Simulation summary

- Al5GaSb6 in #8, neutral antimony vacancy (site 6 of 6), supercell size: 36 atoms, reference: pure elements: r2SCAN (remark: doubtful: it includes the strain energy of another functional's geometry) energy of formation 3.74 eV
- BaHfSbBi in R3m, neutral Ba-on-Hf antisite, 28-atom cell, from the pure elements: PBE energy of formation -0.21 eV
- ordered Ta0.4Nb0.6N in #187, neutral niobium-on-tantalum antisite defect, supercell size: 40 atoms, reference: pure elements: SevenNet-0 (machine-learned potential) energy of formation 0.04 eV
- GaAl3N4 in C222, neutral N vacancy (next to 2 Al and 2 Ga), under -2.4% of biaxial strain in the (110) plane ({100} on the underlying cubic axes), 32-atom cell, from the pure elements: LDA (remark: doubtful: it includes the strain energy of another functional's geometry) energy of formation 4.99 eV
- InAlSb2 in P-4m2, neutral In-on-Al antisite, 32-atom cell, from the pure elements: MACE-MPA-0 (machine-learned potential) energy of formation 0.10 eV
- AlGa2As3 in #8, neutral interstitial copper, biaxially strained by -1.6% in the (10-10) plane ({211} in cubic notation), cell of 24 atoms, elemental reference states: AM05 (remark: doubtful: it includes the strain energy of another functional's geometry) energy of formation 1.72 eV
- KCl in Immm, neutral Cl vacancy, under -1% of biaxial strain in the (110) plane, 32-atom cell, Cl-rich: SevenNet-0 (machine-learned potential) energy of formation 2.69 eV
- Tl2Cs2Cl3F3 in #160, neutral chlorine vacancy, supercell size: 30 atoms, reference: pure elements: PBE energy of formation 1.54 eV
- NaSbTe2 in #166, neutral tellurium vacancy, supercell size: 28 atoms, reference: pure elements: PBEsol energy of formation 1.80 eV
- Au2LiNaGe2 in #44, neutral lithium-on-sodium antisite defect, supercell size: 24 atoms, reference: pure elements: r2SCAN (remark: doubtful: it includes the strain energy of another functional's geometry) energy of formation -0.15 eV
- α-Fe, neutral vacancy, supercell size: 32 atoms, reference: pure elements: PBEsol energy of formation 2.49 eV; vs measured: Fe (Im-3m): vacancy formation energy = 154 kJ/mol, or 1.6 eV
- In3GaSe4 in P3m1, neutral In vacancy (site 1 of 3), 32-atom cell, from the pure elements: PBE+D3(BJ) energy of formation 2.54 eV
- Al4Cu2Ni in #160, neutral nickel-on-aluminum antisite defect (site 3 of 4), supercell size: 28 atoms, reference: pure elements: MACE-MPA-0 (machine-learned potential) energy of formation -0.72 eV
- zinc-blende AlAs in F-43m, neutral Al-on-As antisite, 32-atom cell, As-rich: revPBE+D3(BJ) (remark: doubtful: it includes the strain energy of another functional's geometry) energy of formation 4.61 eV
- alpha-cristobalite SiO2 in #92, neutral interstitial hydrogen, 24-atom host supercell, O-rich regime: SevenNet-0 (machine-learned potential) energy of formation 2.37 eV
- beta-HfNCl, neutral hafnium vacancy, +1.6% biaxial strain in the (0001) plane of the ordered structure, 24-atom supercell, referenced to the pure elements: MACE-MPA-0+D3(BJ) (machine-learned potential) energy of formation 10.76 eV